DFT results

Compound; Theory; Nearest-neighbor Os-Os distance (shortest) [Å]
(31-41) TB in hcp-Os; DFT (r2SCAN); 2.47